Simulation summary

We ran rMS-RPBEl on ordered Fr2Se0.5S2.5 (space group Cm, #8) and found that its E_form is -0.76 eV per atom. We ran TPSS on Ga5N4Sb (space group I-4m2, #119) (remark: doubtful: it includes the strain energy of another functional's geometry) and found that its E_form is -0.24 eV per atom. We ran optB88-vdW on Y2RuFeZn (space group Imm2, #44) (remark: doubtful: it includes the strain energy of another functional's geometry) and found that its E_form is -0.29 eV per atom. When Ag3AsSe4 (space group P-43m) is calculated with DFT-PBEsol, the E_form is 0.00 eV per atom. We ran PET-OMat-S (machine-learned potential) on CdHgZnS3 (space group Cm, #8) and found that its E_form is -0.52 eV per atom. We ran MACE-MPA-0 (machine-learned potential) on Ta2ZrVN4 (space group P4mm, #99) (remark: not the ground state) and found that its E_form is -1.16 eV per atom. When CaBe2PAs (space group I4mm, #107) is calculated with PET-OMAD-S (machine-learned potential), the E_form is -0.65 eV per atom. We ran PET-MAD-S 1.6 (machine-learned potential) on Cd2SSe (space group P-4m2) and found that its E_form is -0.79 eV per atom.